Computed values

## Cd4S3Se in P-4m2
r2SCAN results
volume: 26.2 Å³/atom

## TiMoS<sub>3</sub>Se in P3m1
rVV10 results
lowest optical phonon at the zone centre (negative if imaginary): 26.89 cm⁻¹

## ordered Sn<sub>2</sub>CdSe<sub>0.5</sub>Te<sub>2.5</sub> in P3m1
PET-OMat-S (machine-learned potential) results
volume: 30.6 Å³/atom

## Ba2MgS2Br2 in I4/mmm
HLE17 results
calculated smallest direct gap: 3.547 eV

## 2H-SiC in P63mc, -1.5% biaxial strain in the (11-20) plane
LDA results
calculated smallest direct gap: 3.766 eV
experiment: unstrained SiC (3C, F-43m): smallest direct gap 6.0 eV (298 K)

## LiSrP in R-3m
PBEsol results
mean electron effective mass: 0.24 m_e

## CsRbHgGeSe4 in I222
r2SCAN results
calculated band gap: 1.87 eV

## AuGeAs in P3m1
HSE06 results
density of states within about 0.2 eV of the Fermi level: 0.359 states/eV per atom
mean Fermi velocity: 11.26 10⁵ m/s

## SrTiPt<sub>2</sub>Al in I-4m2
HSE06 results
formation energy: -0.93 eV/atom

## CsTaOBr2Cl2 in C2
SevenNet-0 (machine-learned potential) results
formation energy: -1.85 eV/atom

## HfSTe in P63mc
rev-vdW-DF2 results
remark: without LO-TO splitting
highest zone-center phonon frequency: 281 cm-1

## Pt2Ni2GeSi in P4mm
PET-OMat-S (machine-learned potential) results
lowest optical phonon at the zone centre (negative if imaginary): 85.26 cm⁻¹

## AlBP<sub>2</sub> in P-4m2, under 12 GPa pressure
r2SCAN results
remark: without LO-TO splitting
highest zone-center phonon frequency: 729 cm-1

## FrAgCuPo<sub>2</sub> in I-4m2
r2SCAN results
calculated band gap: 0.00 eV

## LiC<sub>2</sub>HO<sub>2</sub> in P-1, -1.5% uniaxial strain parallel to [100]
r2SCAN results
calculated band gap: 3.50 eV

## Sr3OTe2 in P-3m1
HSE06 results
density: 4.982 g/cm³
mean distance to the nearest neighbour: 3.041 Å
lattice constant a: 4.323 Å
lattice constant c: 10.99 Å
mean distance from the Te site to its 6 nearest neighbours: 3.246 Å